Computed values

With rev-vdW-DF2//r2SCAN+rVV10, we obtain for the reaction F(g) → F(surface) on 4H-SiC(11-20), clean before adsorbing 1.9 F nm⁻² (in-plane supercell area: 1.07 nm2) (remark: r2SCAN+rVV10 missed its lab check on metals) a mean reaction energy between zero coverage and this coverage of -5.58 eV.
Calculations on Zn at the grain boundary of a Σ7 (321)[-111] symmetric tilt bicrystal of fcc Cu (substituted for Cu, areal solute concentration 1.05 atoms/nm²) with PBEsol + Landauer transport (remark: the same calculation in r2SCAN missed its lab check on pure metals' clean boundaries; may not be converged) yield a solute contribution to the specific grain boundary resistance of -0.011 fΩ m², a RA of 0.144 fΩ m², a mean reflection coefficient for electrons of 14.2 % and a Landauer conductance per unit cross-sectional area of 0.9834 ×10¹⁵ S/m².
With GGA-PBEsol, we obtain for the band of the antisymmetric C-H stretch of CH3 bonded to C (4 modes per cell) at the reacting site after the step O-H* + SiMe3(NEt2) → O-SiMe2(NEt2)* + CH4 on SiO2 (amorphous, surface OH: 4.1 nm⁻²) (slab model with a cell area of 1.5 nm²) (remark: not checked against measurements; one small patch, and a learned potential made the glass; the product may have lower forms) a surface-normal component of the infrared intensity per cell of 8.1 km/mol.
With DD-PBE0 on HSE06 geometries, we obtain for the (Ti_Al + S_N) complex in AlN (aluminum nitride) (charge +1, spin 1/2, about Cs symmetry, nucleus: Ti with 4 N at 1.91 to 2.38 Å and 1 S at 2.36 Å, part of the defect and with the most spin) (remark: not checked against measurements) a ⁴⁷Ti quadrupolar coupling constant of -31.4 MHz.
With PBE0-D3(BJ)/SMD//B3LYP-D4, we obtain for the silicon nitride wet-etch step in which aqueous F⁻ with NH4⁺ breaks the Si-N bond of the model cluster Si(NHSiH3)2(NH2)-NHSiH3 (extra explicit H2O: 3, etchant: 1 mol/L, preassociated, mechanism: associative) (remark: this method missed its lab check; in ωB97M-V/SMD it lies below a neighboring minimum, so is no barrier from that side) a ΔG(separated reactants → TS2) at 25 °C (H transfer) of 30.1 kJ mol⁻¹.
Calculations on Fe substituting for Mo next to O substituting for S in free-standing single-layer 2H-MoS2 with r2SCAN+rVV10 yield an equilibrium charge state at midgap of 0.00 e.
With r²SCAN, we obtain for an O atom (bonded to 2 In and 1 Zn; 3.41 Å from the defect) at an O vacancy with one H 2.0 Å away (charge -1; as H on metal; the missing O was bonded to 1 In and 3 Zn; the metals nearest to the vacant site are In at 1.6 Å, Zn at 1.9 Å, Zn at 2.1 Å, Zn at 2.6 Å and Zn at 3.3 Å) in a-In-Zn-O (cation ratio In:Zn = 1:1) (remark: such values missed their lab check; a learned potential made the glass; it may ionize in a larger cell; metals trap two of the electrons, and in HSE06 such forms are almost never as stable as charge +1) a C_Q(¹⁷O) of 5.44 MHz and a quadrupole asymmetry parameter η of 0.37.
With G0W0@ωB97X-D3(BJ)//ωB97X-D3(BJ), we obtain for gaseous SiH2F(NsBu2) (name: (di-sec-butylamino)fluorosilane) a binding energy of occupied level 13 counted down from the HOMO, degenerate levels counted once of 14.9 eV, a binding energy of occupied level 14 counted down from the HOMO, degenerate levels counted once of 15.3 eV, a binding energy of occupied level 15 counted down from the HOMO, degenerate levels counted once of 15.6 eV, a binding energy of occupied level 16 counted down from the HOMO, degenerate levels counted once of 15.6 eV, a binding energy of occupied level 17 counted down from the HOMO, degenerate levels counted once of 16.0 eV and a binding energy of occupied level 18 counted down from the HOMO, degenerate levels counted once of 16.8 eV.
Calculations on the wet-etch step in which HF in water breaks the Si-O bond of the SiO2 cluster model Si(OH)2F-OSiH3 (with 1 more explicit water and 1 M etchant, adduct-forming associative path) with DLPNO-CCSD(T)/CBS//B3LYP-D4 plus ωB97M-V/SMD solvation (remark: this method missed its lab check; the change with temperature is unreliable) yield a log10 of the reaction rate per bond in 1/s from the Eyring equation at 80 °C with 1 M etchant of 1.8.
With r²SCAN, we obtain for diffusion of the pair of substitutional P and a vacancy on Si sites along the coincidence interface of tetragonal MoSi2(110) with Si-terminated 3C-SiC(111) (surface cell ratio 4:9, misorientation 0.1°, ε1 = -2% and ε2 = -2.3% in SiC) (remark: this method missed its lab check; an idealized interface) an Em along [-111] of 1.87 eV, an in-plane migration barrier perpendicular to [-111] of 1.87 eV, a minimum migration barrier over directions, relative to the bulk value of 1.01 eV and a migration barrier in the easiest direction minus the bulk's, plus the segregation energy of -0.03 eV.
With ωB97X-D3(BJ), we obtain for the transition state for gas-phase ligand exchange between HfI4 and SiCl4 to give HfClI3 and SiCl3I (along the singlet reaction coordinate) a Hf-I distance (breaking bond) of 2.81 Å, a Hf-I Mayer bond order (breaking bond) of 0.72, a Si-Cl distance (breaking bond) of 2.29 Å, a Si-Cl Mayer bond order (breaking bond) of 0.72, a d(Hf–Cl) of the forming bond of 2.58 Å and a forming-bond Hf-Cl Mayer BO of 0.54.
With DD-r2SCAN, we obtain for the (Ta_Hf + Mg_Hf) complex in monoclinic hafnium dioxide (energetically preferred configuration in each charge state) (remark: the supercell may bias an open shell's anisotropy; not checked against measurements) a dE_f/dε_∥ ((001) biaxial strain, tension positive, charge state -2, EF = E_VBM) of -4 meV/% and a dE^f/dε under [100] uniaxial tension, charge state -2, EF = EV of -92 meV/%.
With harmonic transition-state theory on rev-vdW-DF2, we obtain for dissociation of adsorbed N2H4 into 2 adsorbed NH2 on Ru(0001) at an O precoverage of 5.9 nm⁻² (periodic surface cell of 1.02 square nanometres) (remark: this method missed its lab check on clean surfaces' barriers) a log10 of the forward rate constant in s⁻¹ at 200 °C of 9.6, a log10 of the forward rate constant in s⁻¹ at 300 °C of 10.2, a log10 of the forward rate constant in s⁻¹ at 400 °C of 10.7 and a log10 of the backward rate constant in site⁻¹ s⁻¹ at 300 °C and unit coverages of 0.3.
Calculations on a Zn atom (bonded to 3 O; to 4 O without the defect; 1.99 Å from the defect) at an O vacancy with one H 3.9 Å away (charge -1; as H on metal; the missing O was bonded to 2 In and 1 Zn; the metals nearest to the vacant site are Ga at 1.1 Å, Zn at 1.8 Å, Zn at 2.0 Å, In at 3.3 Å and Zn at 3.4 Å) in amorphous phase of In-Ga-Zn-O with 3:1:1 cation stoichiometry with r²SCAN (remark: not checked against measurements; a learned potential made the glass; it may ionize in a larger cell; metals trap two of the electrons, and in HSE06 such forms are almost never as stable as charge +1; without the cell's charged background, about 0.2 eV higher per unit of positive charge; with the core hole its sign may differ) yield a Zn 1s BE shift (initial state only) vs. mean Zn BE of the defect-free film of 0.73 eV and a Zn 1s binding energy shift without final-state effects, relative to the same atom in the absence of the defect of 0.82 eV.
Calculations on the (Mg_B + Mg_B) complex in BN (boron nitride) in #216 (energetically preferred configuration in each charge state) with HSE (remark: the pair may not be bound; not checked against measurements) yield a lowest eigenvalue of the elastic dipole tensor in charge state -2, with the Fermi level at the VBM (positive for lattice expansion) of 44.9 eV, an intermediate principal double-force moment of the defect (elastic dipole, positive = expansive), charge -2, Fermi level at the top of the valence band of 55.5 eV and a maximum eigenvalue of the elastic dipole tensor Pij for q = -2 and EF = E_VBM (positive = expansive) of 57.1 eV.
With HSE06 on r2SCAN geometries, we obtain for an O atom (bonded to 1 In and 2 Ga; 3.56 Å from the defect) (the lower in coupling of 2 such) at an O vacancy holding two H (charge +2; as one H on metal and a hydroxyl; the missing O was bonded to 1 In, 1 Ga and 1 Zn; nearest metals Zn at 1.9 Å, Ga at 2.1 Å, In at 2.9 Å, Ga at 3.3 Å and Ga at 3.3 Å) in amorphous phase of In-Ga-Zn-O with 1:2:1 cation stoichiometry (remark: such values missed their lab check; a learned potential made the glass; the sign means little, as η is near 1) a C_Q(¹⁷O) of 3.93 MHz.
With HISS, we obtain for Mo on Ga's site in β-Ga2O3 in C2/m (on the Ga site with 6 O neighbours at a mean 2.00 Å, net spin 2 μB at charge +1 and 3 μB at charge 0) (remark: this method missed its lab check) a transition level ε(+1/0) measured from the VBM of 3.58 eV and a transition level ε(+1/0) measured down from the CBM of 1.81 eV.
With rev-vdW-DF2, we obtain for SiCl2CH3* → SiClCH3* + Cl* on the Si-terminated Mo5Si3(110) surface (remark: this method missed its lab check) a forward activation barrier from the adsorbed reactant of 0.27 eV.
With r²SCAN, we obtain for an O atom (bonded to 2 In, 1 Ga and 1 Zn; 3.48 Å from the defect) at an O vacancy holding one H (charge -1; as H on metal; the missing O was bonded to 3 In and 1 Zn; nearest metals In at 1.8 Å, In at 2.2 Å, Zn at 2.2 Å, In at 2.3 Å and Zn at 3.7 Å) in amorphous phase of In-Ga-Zn-O with 2:1:2 cation stoichiometry (remark: such values missed their lab check; a learned potential made the glass; it may ionize in a larger cell; metals trap two of the electrons, and in HSE06 such forms are almost never as stable as charge +1) a C_Q(¹⁷O) of -3.71 MHz and a quadrupole asymmetry parameter η of 0.85.
With r²SCAN, we obtain for an O atom (bonded to 4 In; 3.60 Å from the defect) at an O vacancy with one H 2.6 Å away (charge -1; as H on metal; the missing O was bonded to 2 In and 1 Zn; the metals nearest to the vacant site are In at 1.5 Å, In at 1.9 Å, Zn at 3.3 Å, Zn at 3.4 Å and Zn at 3.5 Å) in a-InGaZnO4 at a low density of 5.53 g/cm³ (remark: such values missed their lab check; a learned potential made the glass; the structure isn't a minimum in HSE06; metals trap two of the electrons, and in HSE06 such forms are almost never as stable as charge +1) a C_Q(¹⁷O) of 2.22 MHz and a quadrupole asymmetry parameter η of 0.44.
With PBEsol + non-self-consistent spin-orbit coupling on rescaled r2SCAN geometries, we obtain for a free-standing (100) nanofilm (thickness 1.32 nm) of TaN (tantalum mononitride) in #225 (number of atomic layers: 6, T: 300 K, transport axis: [001]) (remark: not checked against measurements) a ballistic Landauer conductance per width of 16.9 G₀/nm, a ballistic conductance per unit cross-sectional area of 0.996 ×10¹⁵ S/m², a conductance per unit cross section relative to bulk in the ballistic limit of 0.706 and an electrical conductivity normalized to the bulk value for the same constant relaxation time of 0.553.
With LAK on r2SCAN geometries, we obtain for an O atom (bonded to 2 In and 2 Ga; 3.42 Å from the defect) at interstitial H (charge +1; as a hydroxyl; nearest metals In at 2.5 Å, Ga at 2.5 Å, Ga at 2.7 Å, Ga at 3.1 Å and Ga at 3.1 Å) in amorphous In-Ga oxide (In:Ga = 1:1) (remark: such values missed their lab check; a learned potential made the glass; includes a lasting rearrangement of the glass) a C_Q(¹⁷O) of 2.97 MHz.
Calculations on Na interstitial at the perfect 60° dislocation in Si (silicon) in #227 (Burgers vector 1/2⟨110⟩, line along ⟨110⟩, glide plane (111), core structure: glide set, with a 5/7 ring and its core atoms paired along the line, one defect per 15.4 Å of line) with dielectric-dependent r2SCAN hybrid on r2SCAN geometries (remark: the same calculation in r2SCAN missed its lab check) yield a defect–dislocation binding energy for q = +1, positive for attraction of 1.95 eV.
Calculations on perovskite SrZrO3 with 1 La for Sr and 1 Li for Sr in 8 formula units (lowest arrangement found, stress-free, space group Pm, pseudocubic axes a ≤ b ≤ c) with r2SCAN+rVV10 (remark: not checked against measurements; includes local shifts around the defects) yield an average a-axis polar displacement of zirconium atoms of 0.027 Å, a mean polar displacement Δ_Zr along b of 0.000 Å and an average polar displacement of Zr along c of 0.052 Å.